Calculated properties

[HSE06-D3(BJ)//r2SCAN+rVV10] a-SiO2 (4.1 OH/nm²), etch step (*O)3Si(OH) + HCOOH(g) → (*O)2Si(OCHO)(OH) + *OH (HCOOH breaking the Si-O back bond), at the Si that starts bonded to O at 1.59, O at 1.62, O at 1.64 and O at 1.65 Å, whose 1.62 Å bond breaks, 1.45 nm² cell (remark: r2SCAN+rVV10 missed its lab check on barriers; one patch of a glass that a learned potential made; one site of one small amorphous model; the saddle may be that of another motion; the surface is metastable, as it has a lower form): energy barrier from the adsorbed reactants to the transition state = 1.50 eV, TS energy relative to isolated reactants = 0.59 eV, Ea,rev = 0.12 eV
[ωB97M-V//r2SCAN+rVV10] hydroxylated MgO(111) whose bridging OH density is 13.1 nm⁻², reaction O-H* + MoO2Cl2 → O-MoO2Cl* + HCl (first ligand exchange), 0.91 nm² cell (remark: r2SCAN+rVV10 missed its lab check on barriers): activation barrier from the adsorbed state = 0.37 eV, ETS relative to separated reactants = -0.82 eV, reverse barrier from an intermediate = 0.77 eV, overall activation energy, largest rise from any state to a later one, with desorption included = 0.40 eV
[HSE06-D3(BJ)//r2SCAN+rVV10] pristine SrO-terminated (001) facet of SrTiO3 in its tetragonal phase, etch step CH3F(g) → CH3 (on 1 O) + F (on 2 Sr) (CH3F breaking its C-F bond), 1.21 nm² cell (remark: not checked against measurements): intrinsic activation energy (relative to the adsorbed reactant) = 2.18 eV, transition state energy with respect to the separated reactants = 1.73 eV, reverse reaction barrier = 3.45 eV
[r2SCAN+rVV10] amorphous Zr2Al2O7, reaction Zr-O + H2O → Zr-OH + H-O of one molecule with one Zr-O bond, at one 2.18 Å bond picked for a low transition state, with the attacked Zr bonded to 6 O, and the leaving O to 3 Zr at angles of 104° and 133° to the bond (remark: barely checked against measurements; a learned potential made the glass; other bonds change too; probably about 0.2 eV too low, to judge by coupled cluster on molecules; the search is unsure in glasses with a metal; includes the molecule's move from another atom, where it may react more easily; next to no barrier is left with zero-point energy; the attacked bond doesn't fully break; a higher saddle may lie on the way): activation barrier ΔE‡ referenced to the molecule's most stable precursor state at the bond = 0.01 eV
[RPBE//r2SCAN+rVV10] pristine Cu(111), reaction Si(nBu)(OH)3 → C4H11O3Si* + H* (by C-H scission; Si(nBu)(OH)3 = butyltrihydroxysilane), 0.88 nm² cell (remark: r2SCAN+rVV10 missed its lab check on barriers; crowded by its periodic images): Ea from the adsorbed state = 1.85 eV, ETS relative to the separated reactants = 2.39 eV
[optB88-vdW//r2SCAN+rVV10] model native oxide of W: a-WO3, 4.1 OH nm⁻², reaction O-H* + Hf(MeCp)2Me(OMe) → O-Hf(MeCp)2(OMe)* + CH4 (Hf(MeCp)2Me(OMe) = methoxo(methyl)bis(methylcyclopentadienyl)hafnium), 1.46 nm² cell (remark: r2SCAN+rVV10 missed its lab check on barriers; an approximate top, which may be no true saddle; one patch of a glass that a learned potential made): Ea from the adsorbed state = 0.60 eV, ETS relative to the separated reactants = -0.94 eV
[RPBE//r2SCAN+rVV10] α-AlF3(01-12) with one added AlF3 unit, ligand transfer F* + AlCl(CH3)2 → CH3* + AlFCl(CH3), which hands CH3 to the added Al atom (originally bonded to 5 F; already with 2 CH3 in place of as many F), 1.92 nm² cell (remark: r2SCAN+rVV10 missed its lab check on barriers; a higher saddle may lie on the way): intrinsic activation energy (relative to the adsorbed reactant) = 1.95 eV, transition state energy with respect to the separated reactants = 1.03 eV
[HSE06-D3(BJ)//r2SCAN+rVV10] H/AlN(0001), reaction GeH4(g) + H* → GeH3* + H2(g) (exchange with a surface group; the molecule's H atom bonds to the surface group's H atom, and the rest of the molecule stays on the surface) at a surface Al atom, H on three top atoms in four, 1.00 nm² cell (remark: not checked against measurements): activation barrier from the adsorbed state = 0.95 eV, ETS relative to separated reactants = -0.12 eV, backward barrier from the adsorbed products = 1.25 eV
[rev-vdW-DF2//r2SCAN+rVV10] otherwise H-covered Ge(110), reaction CH3* + H* → CH4(g) (recombinative desorption) at two bonded surface atoms (Ge-CH3 and Ge-H), 1.36 nm² cell (remark: r2SCAN+rVV10 missed its lab check on barriers; a higher saddle may lie on the way; the surface rearranged as it relaxed): activation energy = 2.27 eV, backward barrier from the adsorbed products = 1.82 eV
[HSE06-D3(BJ)//r2SCAN+rVV10] HfF4(100) with a single HfF4 unit added, ligand transfer F* + AlCl(CH3)2 → Cl* + AlF(CH3)2, which hands Cl to the added Hf atom (originally bonded to 6 F), 1.52 nm² cell (remark: r2SCAN+rVV10 missed its lab check on barriers; a barrierless path may exist; a higher saddle may lie on the way; a lower path may exist): intrinsic activation energy (relative to the adsorbed reactant) = 0.35 eV, transition state energy with respect to the separated reactants = -1.31 eV, backward barrier from the adsorbed product state = 0.59 eV, overall energy barrier, desorption included (largest energy rise from any state to any later state) = 1.94 eV
[rev-vdW-DF2//r2SCAN+rVV10] Si(111):H (1 H per top Si), etch step (*Si)SiHCl2 + HCl(g) → *SiH + SiHCl3(g) (HCl breaking the last Si-Si back bond), 1.15 nm² cell (remark: r2SCAN+rVV10 missed its lab check on barriers): energy barrier from the adsorbed reactants to the transition state = 1.49 eV, TS energy relative to isolated reactants = 1.27 eV, backward barrier from the surface-bound products = 2.03 eV, overall activation energy (maximum energy rise from any state to any later state, desorption included) = 1.49 eV
[RPBE//r2SCAN+rVV10] clean Si(001)-2×1, strained by +3.0% in its plane, reaction 2 Sb (top layer) → Sb2(g) + a dimer vacancy (desorption of a group V dimer) at the two atoms of one dimer (bare Sb and bare Sb), 2.51 nm² cell (remark: not checked against measurements; no saddle was found): activation energy = 4.59 eV
[rev-vdW-DF2//r2SCAN+rVV10] hydroxylated monoclinic HfO2(-111), with 2.3 terminal OH and 2.3 bridging OH per nm², reaction O-H* + HfCp(NMe2)3 → O-Hf(C5H5)(NMe2)2* + HNMe2 (first ligand exchange), 1.31 nm² cell (remark: r2SCAN+rVV10 missed its lab check on barriers; a barrierless path may exist; a higher saddle may lie on the way; a lower path may exist): activation barrier from the adsorbed state = 0.03 eV, ETS relative to separated reactants = -0.70 eV
[r2SCAN+rVV10] Cu2O(100) with bridging OH at an areal density of 5.6/nm², standing in for copper's native oxide, reaction EtOH → OEt* + H* (by O-H scission; EtOH = ethanol), 1.43 nm² cell (remark: this method missed its lab check on barriers): Ea from the adsorbed state = 0.67 eV, ETS relative to the separated reactants = -0.11 eV
[rev-vdW-DF2//r2SCAN+rVV10] Si0.5Ge0.5(001)-2×1 with co-adsorbed H on surrounding sites, reaction Si2H6(g) → SiH3* + SiH3* (dissociative adsorption) at the two atoms of one dimer (bare Si and bare Si), 2.46 nm² cell (remark: r2SCAN+rVV10 missed its lab check on barriers; one random arrangement of the alloy): activation barrier from the adsorbed state = 0.44 eV, ETS relative to separated reactants = 0.01 eV, Ea,rev = 2.41 eV, energetic span δE, max(Ej − Ei) with state j after state i = 0.44 eV
[optB88-vdW//r2SCAN+rVV10] amorphous Ta2O5 with 4.7 OH per nm², reaction O-H* + Ru(PhEt)(Et-chd) → O-Ru(PhEt)(Et-chd·H)* (Ru(PhEt)(Et-chd) = (1-ethyl-1,4-cyclohexadiene)(ethylbenzene)ruthenium), 1.27 nm² cell (remark: r2SCAN+rVV10 missed its lab check on barriers; a lower path may exist; a structure isn't fully relaxed; one patch of a glass that a learned potential made; the slab has a lower form): Ea from the adsorbed state = 0.54 eV, ETS relative to the separated reactants = -1.11 eV
[rev-vdW-DF2//r2SCAN+rVV10] hydroxylated monoclinic ZrO2(-111), with 2.3 terminal OH, 2.3 bridging OH and 2.3 H2O per nm², reaction O-H* + SiMe3(NMe2) → O-SiMe3* + HNMe2 (first ligand exchange), 1.33 nm² cell (remark: r2SCAN+rVV10 missed its lab check on barriers): Ea (from the adsorbed state) = 0.52 eV, TS energy relative to isolated reactants = -0.18 eV, backward activation energy from the adsorbed product complex = 0.95 eV, overall activation energy (maximum energy increase from any state to any later state, including desorption) = 0.53 eV
[r2SCAN+rVV10] hydroxylated α-Al2O3(0001) with 15.3 bridging OH/nm², reaction O-H* + Hf(NEtMe)4 → O-Hf(NEtMe)3* + HNEtMe (first ligand exchange), 1.37 nm² cell (remark: this method missed its lab check on barriers): activation barrier from the adsorbed state = 0.48 eV, ETS relative to separated reactants = -0.82 eV, backward barrier from the adsorbed products = 0.00 eV
[r2SCAN+rVV10] clean strained-Si (001) surface (2×1, −1.5% in-plane strain), reaction Al (second layer) + Si (top layer) → Al (top layer) + Si (second layer) (direct exchange between the top two layers; the two bonded atoms swap places directly, with no adatom or vacancy to help), 2.29 nm² cell (remark: not checked against measurements; the reference surface relaxed to a lower form): activation energy = 1.34 eV, Ea,rev = 1.75 eV
[r2SCAN on r2SCAN+rVV10 geometries] low-k organosilicate glass (SiCOH) with a 1:3 CH3:Si ratio (Si30C10O55H30 supercell), reaction Si-O + HF → Si-F + H-O of one molecule with one Si-O bond, at the bond with the lowest transition state found (remark: barely checked against measurements; the glass is a bond-switching model; probably about 0.2 eV too low, to judge by coupled cluster on molecules): activation barrier ΔE‡ referenced to the molecule's most stable precursor state at the bond = 0.95 eV
[PBE0-D3(BJ) on r2SCAN+rVV10 geometries] amorphous SiO2 (OH/Si = 1/6, modeled as Si36O75H6), reaction Si-O + NH3 → Si-NH2 + H-O of one molecule with one Si-O bond, at the bond with the lowest transition state found (remark: barely checked against measurements; the glass is a bond-switching model; probably about 0.2 eV too low, to judge by coupled cluster on molecules): activation barrier ΔE‡ referenced to the molecule's most stable precursor state at the bond = 0.78 eV
[rev-vdW-DF2 on r2SCAN+rVV10 geometries] amorphous ZrSiO4, reaction Si-O + H2O → Si-OH + H-O of one molecule with one Si-O bond, at one 1.58 Å bond picked as typical, with the attacked Si bonded to 4 O, and the leaving O to 1 Si and 1 Zr at an angle of 140° to the bond (remark: barely checked against measurements; a learned potential made the glass; other bonds change too; probably about 0.2 eV too low, to judge by coupled cluster on molecules; the search is unsure in glasses with a metal; includes the molecule's move from another atom, where it may react more easily; the attacked bond doesn't fully break): activation barrier ΔE‡ referenced to the molecule's most stable precursor state at the bond = 2.00 eV
[rev-vdW-DF2//r2SCAN+rVV10] bare W(110), reaction SiH(NMe2)3 → Si(NMe2)3* + H* (SiH(NMe2)3 = tris(dimethylamino)silane) at a full inhibitor layer of aniline (bound by aniline → C6H6N* + ½ H2; 2.0 per nm²), 1.48 nm² cell (remark: not checked against measurements; its electronic state is in doubt): Ea from the adsorbed state = 0.66 eV
[r2SCAN+rVV10] clean TiN (100) facet, reaction [C5H7O2]* + Ru(dmbd)(CO)3 → [C5H7O2]Ru(dmbd)(CO)2* + CO (Ru(dmbd)(CO)3 = tricarbonyl(2,3-dimethylbutadiene)ruthenium) at a full inhibitor layer of acetylacetone (enol) (bound by Hacac → C5H7O2* + ½ H2; 3.4 per nm²), less one molecule per cell,, 1.78 nm² cell (remark: not checked against measurements; from a constrained structure, not a true saddle; its electronic state is in doubt): Ea from the adsorbed state = 2.67 eV
[r2SCAN+rVV10] amorphous Si3N4 with 4.3 NH2 and 4.3 NH per nm², carrying the product of N-H* + Ru(EtCp)2 → N-Ru(EtCp)* + EtCpH, reaction Ru(EtCp)* + H2 → RuH* + EtCpH, 1.16 nm² cell (remark: not checked against measurements; its edge-sharing tetrahedra may be unusually reactive; one patch of a glass that a learned potential made; the precursor's own reaction is doubtful; the slab has a lower form): Ea from the adsorbed state = 0.78 eV, ETS relative to the separated reactants = 0.67 eV, overall energy change of reaction from isolated reactants to isolated products = 3.25 eV, E(separated products) − E(separated reactants), with the surface annealed = 2.61 eV
[rev-vdW-DF2//r2SCAN+rVV10] bare β-Ga2O3(010) surface, reaction Hf(NMe2)4 → Hf(NMe2)3* + NMe2* (dissociative adsorption), 1.37 nm² cell (remark: r2SCAN+rVV10 missed its lab check on barriers; a lower path may exist; the saddle may be that of another motion): activation barrier from the adsorbed state = 0.28 eV, ETS relative to separated reactants = -4.04 eV, Ea,rev = 1.77 eV
[rev-vdW-DF2//r2SCAN+rVV10] bare Ru(0001), reaction C6H13S* → C6H12 + SH* at a full inhibitor layer of hexanethiol (bound by HexSH → C6H13S* + ½ H2; 5.7 per nm²), 1.57 nm² cell (remark: r2SCAN+rVV10 missed its lab check on layers' densities and losses; a lower path may exist): activation barrier = 1.64 eV
[rev-vdW-DF2//r2SCAN+rVV10] otherwise clean Si(001)-2×1, with one P atom in the nearest like top site that isn't bonded to the site, reaction SiH3* → SiH2* + H* (decomposition of an adsorbed fragment; the group's H moves to a surface Si atom that is three or more bonds from its site, and its Si atom bonds to a surface Si atom that is two bonds from its site) at the two atoms of one dimer (Si-SiH3 and Si-H), 2.36 nm² cell (remark: r2SCAN+rVV10 missed its lab check on barriers; a bare dimer is flat rather than buckled in some state; its electronic state is in doubt): activation energy = 1.20 eV, Ea,rev = 1.54 eV
[PBE0-D3(BJ) on r2SCAN+rVV10 geometries] amorphous SiCN:H dielectric whose H atomic fraction is 39% (represented by Si36N22C28H54), reaction Si-H + NH3 → Si-NH2 + H2 of one molecule with one Si-H bond, at one 1.49 Å bond picked as typical, with the attacked Si bonded to 2 H and 2 C, and the leaving H to 1 Si (remark: barely checked against measurements; the glass is a bond-switching model; probably about 0.2 eV too low, to judge by coupled cluster on molecules): activation barrier ΔE‡ referenced to the molecule's most stable precursor state at the bond = 1.91 eV
[HSE06-D3(BJ)//r2SCAN+rVV10] clean Ge(001)-2x1, reaction N (adatom) + Ge (top layer) → N (top layer) + Ge (adatom) (an adatom's exchange into the top layer), 2.56 nm² cell (remark: not checked against measurements): Ea (relative to an intermediate) = 0.52 eV, reverse barrier from an intermediate = 0.40 eV, energetic span δE, max(Ej − Ei) with state j after state i = 0.52 eV
[r2SCAN+rVV10] Nb(110) with 0.8×10¹⁴ cm⁻² F adsorbed on the terrace, etch step *NbOF2 + *F → NbOF3(g) (the Nb is an adatom, and takes F from the terrace), 1.23 nm² cell (remark: not checked against measurements; its electronic state is in doubt; the saddle may be that of another motion): activation energy = 0.56 eV, overall energy barrier, desorption included (largest energy rise from any state to any later state) = 3.88 eV
[RPBE//r2SCAN+rVV10] otherwise bare InP(001)(2×4) mixed-dimer surface, reaction AsH3(g) + Cl* → AsH2* + HCl(g) (exchange with a surface group; the molecule's H atom bonds to the surface group's Cl atom, and the rest of the molecule stays on the surface) at a surface In atom, a neighbouring P bears H, 2.77 nm² cell (remark: not checked against measurements; the barrier may be largely the molecule's release from another site): activation barrier from the adsorbed state = 0.89 eV, ETS relative to separated reactants = 0.91 eV, backward barrier from the adsorbed products = 0.02 eV, overall activation energy, largest rise from any state to a later one, with desorption included = 0.97 eV